{"formula": "ZrS2", "sg": "P-3m1", "case": "cleavage along the (0001) plane, 1T polytype, cleaved between atomic planes 2.97 Å apart, S-terminated on both sides", "xc": "r2SCAN+rVV10", "remark": "not checked against measurements", "relaxed W_sep (1×1 cell, total for the two surfaces) [J/m²]": 0.311, "unrelaxed work of separation (both surfaces combined) [J/m²]": 0.311, "theoretical cohesive strength for rigid-block separation [GPa]": 1.53, "opening δ at σ_max [Å]": 0.64}
{"formula": "Cu", "sg": "Fm-3m", "case": "decohesion at a (111) layer of interstitial hydrogen atoms, H areal density 2.01 nm⁻², i.e. 1 per 9 in-plane primitive cells, uncharged cell, interlayer spacing 2.06 Å at the cut", "xc": "r2SCAN+rVV10 on r2SCAN geometries", "remark": "not checked against measurements", "relaxed W_sep (total for the two surfaces) [J/m²]": 3.48}
{"formula": "V", "sg": "Im-3m", "case": "cleavage along the (110) plane, split where the atomic layer spacing is 2.11 Å", "xc": "PBEsol on rescaled r2SCAN geometries", "remark": "not checked against measurements; may be of another magnetic state", "relaxed W_sep (1×1 cell, total for the two surfaces) [J/m²]": 5.36, "unrelaxed work of separation (both surfaces combined) [J/m²]": 5.50, "maximum traction under rigid separation (estimated at the r2SCAN peak-traction opening) [GPa]": 31.6}
{"formula": "TaP", "sg": "I41md", "case": "cleavage along the (100) plane, NbAs-type structure, a cut that shares one atomic plane's atoms between the two sides, with Ta and P outermost on both sides", "xc": "RPBE on rescaled r2SCAN geometries", "remark": "not checked against measurements; the clean faces are a reconstruction, which may need heat to form", "relaxed W_sep (1×1 cell, total for the two surfaces) [J/m²]": 4.33}
{"formula": "Bi", "sg": "R-3m", "case": "cleavage on the (10-11) plane, A7 structure, with a stepped cut in a cell of 9.06 × 9.80 Å at 62°", "xc": "RPBE on rescaled r2SCAN geometries", "remark": "not checked against measurements; may depend on the slab's thickness", "Griffith work of fracture after relaxation (both fracture surfaces together, lowest-energy structure identified by r2SCAN) [J/m²]": 0.542}
{"formula": "SiC", "sg": "F-43m", "case": "cleavage along the (100) plane, cleavage between adjacent Si and C planes spaced 1.09 Å apart", "xc": "PBEsol on rescaled r2SCAN geometries", "remark": "not checked against measurements; may depend on the slab's thickness", "relaxed W_sep (1×1 cell, total for the two surfaces) [J/m²]": 9.44, "unrelaxed work of separation (both surfaces combined) [J/m²]": 10.60}
{"formula": "CdSe", "sg": "P63mc", "case": "cleavage along the (10-10) plane, wurtzite phase, interplanar distance 2.50 Å at the cut, each surface terminated by Cd and Se", "xc": "PBEsol on rescaled r2SCAN geometries", "remark": "not checked against measurements", "relaxed W_sep (1×1 cell, total for the two surfaces) [J/m²]": 0.611, "unrelaxed work of separation (both surfaces combined) [J/m²]": 1.141, "maximum traction under rigid separation (estimated at the r2SCAN peak-traction opening) [GPa]": 8.40}
{"formula": "Ru", "sg": "P63/mmc", "case": "(0001) cleavage through a layer of substitutional Al on Ru sites, Γ_Al = 15.79 nm⁻² (1 per primitive 2D cell), cell charge q = 0, cleaved between atomic planes spaced by 2.13 Å", "xc": "RPBE on rescaled r2SCAN geometries", "remark": "not checked against measurements", "relaxed W_sep (total for the two surfaces) [J/m²]": 4.36}
{"formula": "TiB2", "sg": "P6/mmm", "case": "cleavage along the (10-11) plane, AlB2 structure type, 1.36 Å gap between the cut planes, B termination on both surfaces", "xc": "RPBE on rescaled r2SCAN geometries", "remark": "not checked against measurements", "relaxed W_sep (1×1 cell, total for the two surfaces) [J/m²]": 5.79, "unrelaxed work of separation (both surfaces combined) [J/m²]": 6.27, "maximum traction under rigid separation (estimated at the r2SCAN peak-traction opening) [GPa]": 52.3}
{"formula": "Au", "sg": "Fm-3m", "case": "cleavage along the (110) plane, stepped cut, 2.92 × 8.25 Å cell", "xc": "RPBE on rescaled r2SCAN geometries", "remark": "not checked against measurements", "Griffith work of fracture after relaxation (both fracture surfaces together, lowest-energy structure identified by r2SCAN) [J/m²]": 1.21}
{"formula": "CoSi2", "sg": "Fm-3m", "case": "cleavage on the (210) plane, fluorite-type structure, cut between atomic planes 0.59 Å apart, with Co outermost on one side and Si on the other", "xc": "r2SCAN", "remark": "not checked against measurements; r2SCAN probably overstates the clean faces' magnetism", "relaxed W_sep (1×1 cell, total for the two surfaces) [J/m²]": 4.31, "unrelaxed work of separation (both surfaces combined) [J/m²]": 4.70, "theoretical cohesive strength for rigid-block separation [GPa]": 31.2, "opening δ at σ_max [Å]": 0.52, "ideal work of separation per severed bond (no relaxation) [eV]": 0.66}
{"formula": "Mo", "sg": "Im-3m", "case": "(100) cleavage through a layer of substitutional In on Mo sites, In areal density 2.52 nm⁻², i.e. 1 per 4 in-plane primitive cells, uncharged cell, interlayer spacing 1.58 Å at the cut", "xc": "PBEsol on rescaled r2SCAN geometries", "remark": "not checked against measurements; may be of another magnetic state", "relaxed W_sep (total for the two surfaces) [J/m²]": 5.85}